Calculated properties

According to PBEsol (partly with r²SCAN force constants) + T-matrix and Boltzmann transport, Mn$_\text{Zn}$ in wurtzite zinc oxide (P6$_{3}$mc) (neutral, 5 unpaired electrons, 1e20 defects/cm³) (remark: the same calculation in r2SCAN missed its lab check; leaves out scattering by the defect's spin or reorientation) has an in-plane (⊥ c) lattice thermal conductivity at 300 K of 40.8 W/mK and a κ$_{L}$ ∥ c at 300 K of 44.5 W/mK.